* Mo₂RuTe₄ (space group P1), 99Ru Mössbauer spectrum: r2SCAN+rVV10 average Mössbauer isomer shift (IS) referenced to ruthenium metal -0.43 mm/s
* InScMnS₄ (space group Imma): DFT (r2SCAN) shortest In–S bond length 2.46 angstrom, shortest Mn–S bond length 2.55 angstrom, shortest Sc–S bond length 2.58 angstrom
* TcRb₂OCl₅ (space group I4mm): r2SCAN+rVV10 ΔE(VB1–VB2) 1.00 eV
* IrSrLiH₆ (space group F4̄3m): hybrid DFT (HSE06) computed minimum direct band gap 4.77 eV, computed band-gap energy (incl. SOC) 4.43 eV, computed minimum direct band gap with spin-orbit coupling 4.48 eV
* SmHP₄O₁₂ (space group P1̄): DFT (r2SCAN) K/μ 1.04, longitudinal wave speed cL 4.76 km s⁻¹, speed of sound (transverse waves) 3.09 km s⁻¹, Debye velocity 3.38 km s⁻¹, Debye temp. 430 K, lower limit of lattice thermal conductivity 1.1 W/(m·K)
* CoSr₂O₄ (space group I4/mmm): r2SCAN+U reflectivity (450 nm) 26 %, reflectivity (550 nm) 38 %, reflectivity (633 nm) 27 %, reflectivity (650 nm) 24 %
* CdPbCl₄ (space group C2/m): r2SCAN+rVV10 E_above_hull 59 meV/atom, cohesive energy of the solid 3.00 eV/atom, D_calc 4.69 g/cm3, formation energy with SOC -1.335 eV/atom
* ScY₃O₆ (space group Ia3̄): DFT (r2SCAN) K/μ 2.21, longitudinal wave speed cL 7.17 km s⁻¹, speed of sound (transverse waves) 3.81 km s⁻¹, Debye velocity 4.25 km s⁻¹, Debye temp. 523 K, lower limit of lattice thermal conductivity 1.4 W/(m·K)